First-principles data

Formula	Functional	Remark	Reaction threshold energy from thermochemistry at 0 K [eV]
the gas-phase dissociative ionization e⁻ + In(NCO)2 → In(NCO)⁺ + NCO + 2 e⁻	PBE0-D3(BJ)//ωB97X-D3(BJ)	not checked against measurements	11.07
dissociative electron attachment to gas-phase GaI yielding I⁻ and Ga	ωB97M-V//ωB97X-D3(BJ)	not checked against measurements	0.42